{"compound": "HfF4(-111)", "system": "reaction Hf(acac)* + F* + Hacac(g) → Hf(acac)2* + HF(g) at a top Hf atom (originally bonded to 6 F), 1.78 nm² cell", "method": "ωB97M-V//r²SCAN+rVV10", "remark": "not checked against measurements", "reaction energy of the ligand's uptake [eV]": -0.57}
{"compound": "InAl3P4", "space_group": "P-43m", "system": "Pd_In, an ordered alloy, with the pure elements as reservoirs", "method": "r²SCAN with HSE06 band edges", "remark": "not checked against measurements", "formation energy with Fermi level in mid gap [eV]": 2.06, "most stable charge with Fermi level in mid gap [e]": -1}
{"compound": "zirconium carbide", "space_group": "Fm-3m", "system": "vacancy-assisted Cr migration, on Zr's site, paired with a vacancy of Zr, rich limits set by the pure elements or spontaneous vacancies, ignoring other compounds", "method": "r2SCAN meta-GGA", "remark": "this method missed its lab check; a lower path may be missing; diffusion in real samples may be far faster", "activation energy of diffusion with equilibrium vacancies (Zr-rich) [eV]": 10.97, "activation energy of diffusion with equilibrium vacancies (C-rich) [eV]": 9.83}
{"compound": "(111) face of β-PbF2", "system": "reaction Pb(TMEDA)* + 2 F* → Pb vacancy + PbF2(TMEDA)(g) (TMEDA = tetramethylethylenediamine) at a top Pb atom (originally bonded to 7 F), 1.35 nm² cell", "method": "RPBE//r²SCAN+rVV10", "remark": "not checked against measurements; the vacancy's form may be peculiar to r2SCAN+rVV10", "desorption energy of the etch product [eV]": 2.03}
{"compound": "p(2×2)-reconstructed Ge(100) slab (initially adsorbate-free, tilted dimers) with F added at a surface density of 1.6 nm⁻²", "system": "recoil ejection of F from the surface, kick along the outward normal to the F atom, which has 1 F-Ge bond to the surface and is outermost, 1.28 nm² cell at 0 K, one trajectory after a recoil of 5.173 eV", "method": "r²SCAN molecular dynamics", "force pulling the F back (at 7.8 fs) [eV/Å]": 3.14, "force pulling the F back (at 17.3 fs) [eV/Å]": 2.25, "force pulling the F back (at 27.1 fs) [eV/Å]": 1.30, "force pulling the F back (at 41.23 fs) [eV/Å]": 0.63, "force pulling the F back (at 57.56 fs) [eV/Å]": 0.34}
{"compound": "hexafluoroacetylacetone (enol) adsorbed on bare MgO(100)", "system": "coverage 0.71 per nm², reacted: split into C5HO2F6 (on Mg) and H (on O), 1 O-H bond opened", "method": "HSE06-D3//r²SCAN+rVV10", "remark": "not checked against measurements; other products may be lower", "reactive adsorption energy from the gas (negative if exothermic) [eV]": -2.12}
{"compound": "PF3 adsorbed on Mo/Si-terminated tetragonal MoSi2(110)", "method": "detailed balance with unit sticking on optB88-vdW//rev-vdW-DF2", "remark": "the same calculation in rev-vdW-DF2 missed its lab check on binding energies", "log10 of the desorption rate constant in s⁻¹ (200 °C)": -1.1, "log10 of the desorption rate constant in s⁻¹ (300 °C)": 1.9, "log10 of the desorption rate constant in s⁻¹ (400 °C)": 4.0}
{"compound": "the gas-phase dissociation MgCp(SMe) → Mg(SMe) + Cp", "method": "CCSD(T)//ωB97X-D3(BJ)", "remark": "not checked against measurements", "bond dissociation energy at 0 K [eV]": 3.66}
{"compound": "amorphous GaZnO_x (Ga/Zn = 1/1)", "system": "Ga atom (bonded to 4 O at 1.81 to 1.88 Å) (the lower in coupling of 2 such), defect-free, quenched sample 5", "method": "r2SCAN meta-GGA", "remark": "such values missed their lab check; a learned potential made the glass", "quadrupole coupling C_Q of ⁷¹Ga [MHz]": -9.3, "field-gradient asymmetry η": 0.33}
{"compound": "monoclinic gallium(III) oxide", "system": "Rh_Ga, on the Ga site with 6 O neighbours at a mean 2.00 Å, net spin 2 μB at charge +2 and 1 μB at charge +1", "method": "DD-r²SCAN", "remark": "such values missed their lab check", "emission width at 0 K (electron capture at charge +2) [eV]": 0.50}
{"compound": "4H-silicon carbide", "system": "complex of vanadium incorporated on the Si sublattice and F incorporated on the C sublattice, 4H polytype, charge -1, spin 3/2, on the hexagonal site of Si and the quasi-cubic site of C, about Cs symmetry, nucleus: V with 1 F at 1.97 Å and 3 C at 2.04 to 2.13 Å, part of the defect and with the most spin", "method": "DD-PBE0 on HSE06 geometries", "remark": "transition-metal guests' couplings missed their lab check; the orbital term is left out, and may be large", "isotropic ⁵¹V hyperfine coupling a [MHz]": -43.0, "axial ⁵¹V hyperfine coupling b (A∥ = a + 2b) [MHz]": 35.3}
{"compound": "single interstitial Au atom in a-Si3N4", "system": "charge -1, mean over cells' lowest sites", "method": "r2SCAN meta-GGA", "remark": "a learned potential made the glass; the guest binds to a flaw of the glass in some cells", "Bader charge of Au [e]": -0.65, "net spin moment [μB]": 0.0}
{"compound": "polar orthorhombic (Pca21) HfO2 with Y on 6.25% of the cation sites and compensating vacancies on 1.56% of the O sites", "system": "(111) film at 0% biaxial strain, one quasi-random Hf30Y2O63 cell, lowest unconstrained path found for polarization reversal in 32 formula units", "method": "r²SCAN+rVV10", "remark": "not checked against measurements", "switching barrier [meV per formula unit]": 51.9}
{"compound": "rutile titanium dioxide", "system": "Tc_Ti, net spin 2 μB at charge -1 and 3 μB at charge -2", "method": "DD-r²SCAN", "remark": "depends on the cell's size; the host also self-traps holes; such values missed their lab check", "emission width at 0 K (hole capture at charge -2) [eV]": 0.51}
{"compound": "SiH3Cl on Si-terminated C54 TiSi2(111) with preadsorbed N(CH3)2 (3.7 nm⁻²)", "system": "1.36 nm² cell", "method": "RPBE//rev-vdW-DF2", "remark": "the same calculation in rev-vdW-DF2 missed its lab check on clean surfaces; an adsorbed state may be short-lived; it may split as it lands", "adsorption energy (negative if bound) [eV]": 0.18}
{"compound": "amorphous In-Ga oxide (In:Ga = 3:1)", "system": "Ga atom (bonded to 4 O; 3.74 Å from the defect) at an O vacancy with one H 3.6 Å away (charge -1; as H on metal; the missing O was bonded to 3 In and 1 Ga; the metals nearest to the vacant site are Ga at 1.3 Å, In at 1.7 Å, In at 2.6 Å, In at 2.6 Å and In at 3.7 Å)", "method": "HSE06 on r²SCAN geometries", "remark": "such values missed their lab check; a learned potential made the glass; metals trap two of the electrons, and in HSE06 such forms are almost never as stable as charge +1", "quadrupole coupling C_Q of ⁷¹Ga [MHz]": 22.1}
{"compound": "fluorinated m-HfO2(001) with 7.6 bridging F/nm²", "system": "O atom (bonded to Ru, and to Hf of the surface) of intact adsorbed RuO4, coverage 0.95 per nm²", "method": "r²SCAN ΔSCF on r²SCAN+rVV10 geometries", "remark": "not checked against measurements; one of several forms of this termination; the surface is metastable, as it has a lower form", "initial-state part of the O 1s shift (relative to O bonded to Ru in gaseous RuO4) [eV]": 0.64}
{"compound": "Cu(111) (clean surface)", "system": "Ge atom (bonded to 4 N) of intact adsorbed Ge(NMe2)4, coverage 1.14 per nm²", "method": "r²SCAN on r²SCAN+rVV10 geometries", "Bader charge of Ge (ground state) [e]": 2.08}
{"compound": "hydroxylated (-111) surface of monoclinic ZrO2, with 4.5 bridging OH per square nanometre", "system": "ordered monolayer of the aminosilane C14H16F17NSi (O-H* + R-SiMe2(NMe2) → O-SiMe2R* + HNMe2, R = 1H,1H,2H,2H-perfluorodecyl), 2.25 molecules per nm², 1 per cell", "method": "rev-vdW-DF2", "remark": "this kind of calculation missed its lab check", "monolayer thickness (from the uncoated surface's top atom to the molecules', not counting H) [Å]": 11.3}
{"compound": "InAlP2", "space_group": "P-4m2", "system": "Si_P", "method": "DD-RSH-CAM", "remark": "this method missed its lab check on levels", "emission width at 300 K (electron capture at charge 0) [eV]": 0.31}
{"compound": "MoH2Cp2* → MoH2(Cp)* + (Cp)* on Mo(110) precovered with 6.8 O per nm²", "system": "1.75 nm² cell", "method": "rev-vdW-DF2", "remark": "this method missed its lab check on clean surfaces' barriers", "energy of the transition state relative to the gas-phase reactant [eV]": -3.65}
{"compound": "gaseous RuH2(SiH2Cl)Cl(PF3)3", "method": "ωB97X-D3(BJ)", "dipole moment [D]": 2.97}
{"compound": "Si0.5Ge0.5(100)-(2×1) with one H on each dimer atom, then H replaced by Cl at 3.3 per nm²", "system": "recoil ejection of SiCl from the surface, kick along the outward normal to the group SiCl as a whole, which has 2 Si-Si and 1 Si-Ge bonds to the surface and whose Si lies 2.00 Å below the highest atom, 1.22 nm² cell at 0 K, one trajectory after a recoil of 9.558 eV", "method": "r²SCAN molecular dynamics", "largest displacement in the slab (as the SiCl comes clear) [Å]": 0.96}
{"compound": "Ru(0001) (clean surface)", "system": "C atom (in C7H9Ru; bonded to 3 C and Ru) of the adsorbed product of the step Ru(EtCp)2 → Ru(EtCp)* + EtCp*, coverage 0.99 per nm²", "method": "PBEsol ΔSCF on r²SCAN+rVV10 geometries", "remark": "its lab check passed, but had no case like this; the product may have lower forms", "core-level C 1s binding energy (from the Fermi level, calibrated to one measured line) [eV]": 284.66}